Computed values

With r2SCAN+rVV10, we obtain for C14H16CdN2O6 (P21/c) an electron band mass of 17.00 m_0.
Calculations on CdAgBaCl6 (C2, no. 5) with r2SCAN+rVV10 yield an electron band mass of 15.00 m_0.
With r2SCAN+rVV10, we obtain for SnIn4S4 (Pa-3, no. 205) an electron band mass of 0.20 m_0.
With DFT-r2SCAN, we obtain for Rb3Na2PbF9 (P-3m1) an electron band mass of 1.60 m_0.
With r2SCAN+rVV10, we obtain for C6H6BrClKNO3S (P21/c, no. 14) an electron band mass of 3.80 m_0.
With r2SCAN+rVV10, we obtain for CeKSe2 (R-3m, no. 166) an electron band mass of 15.00 m_0.
Calculations on Sc3SbO7 (C2221) with DFT-r2SCAN yield an electron band mass of 1.90 m_0.
Calculations on GaKSiO4 (P31c, no. 159) with DFT-r2SCAN yield an electron band mass of 0.49 m_0.
Calculations on Ta2Ti2Pb4O13 (Imm2, no. 44) with DFT-r2SCAN yield an electron band mass of 0.38 m_0.
Calculations on VCs2Te2S (C2/m, no. 12) with r2SCAN+rVV10 yield an electron band mass of 2.10 m_0.
Calculations on Zr2Pb4Sb2O13 (Imm2, no. 44) with DFT-r2SCAN yield an electron band mass of 0.38 m_0.
Calculations on ScTl4Cl7 (C2/m, no. 12) with r2SCAN+rVV10 yield an electron band mass of 3.40 m_0.
Calculations on MnCa2P2 (Ibam, no. 72) with DFT-r2SCAN yield an electron band mass of 0.67 m_0.
With r2SCAN+rVV10, we obtain for SrBa2Te3 (P-3m1, no. 164) an electron band mass of 0.38 m_0.
Calculations on C13H15O4P (P21) with r2SCAN+rVV10 yield an electron band mass of 4.10 m_0.
Calculations on GaMnBiO5 (Pbam, no. 55) with r2SCAN+U yield an electron band mass of 1.90 m_0.
Calculations on CdTl2KCl5 (Immm, no. 71) with r2SCAN+rVV10 yield an electron band mass of 0.39 m_0.
With DFT-r2SCAN, we obtain for TaPdBa4O8 (Cmmm, no. 65) an electron band mass of 0.81 m_0.
With DFT-r2SCAN, we obtain for CdZn4S5 (P3m1) an electron band mass of 0.28 m_0.
Calculations on PaLa2NaN4 (Fmm2, no. 42) with DFT-r2SCAN yield an electron band mass of 0.68 m_0.
With DFT-r2SCAN, we obtain for Cs3Ba4(CO3)3F5 (P63mc) an electron band mass of 1.60 m_0.
With r2SCAN+rVV10, we obtain for BaGe3Se4 (Pm, no. 6) an electron band mass of 0.32 m_0.
With DFT-r2SCAN, we obtain for Ac6TeO12 (R-3, no. 148) an electron band mass of 0.59 m_0.
With r2SCAN+rVV10, we obtain for C14H13NOS (P21) an electron band mass of 9.10 m_0.
With DFT-r2SCAN, we obtain for BaSbF6 (C2/m, no. 12) an electron band mass of 23.00 m_0.
With r2SCAN+rVV10, we obtain for AgPbUS4 (Imma) an electron band mass of 8.80 m_0.
With DFT-r2SCAN, we obtain for RbCsAt2O6 (Pm, no. 6) an electron band mass of 0.44 m_0.
With DFT-r2SCAN, we obtain for Bi2Ba5O10 (Cc, no. 9) an electron band mass of 0.74 m_0.
Calculations on Bi2Y2O7 (Cm, no. 8) with DFT-r2SCAN yield an electron band mass of 2.50 m_0.
Calculations on Mn4P7O24 (P-1, no. 2) with r2SCAN+U yield an electron band mass of 6.50 m_0.
Calculations on monoclinic Li6PS5I with DFT-r2SCAN yield an electron band mass of 0.45 m_0.
Calculations on Mg2SrO3 (Immm, no. 71) with DFT-r2SCAN yield an electron band mass of 0.44 m_0.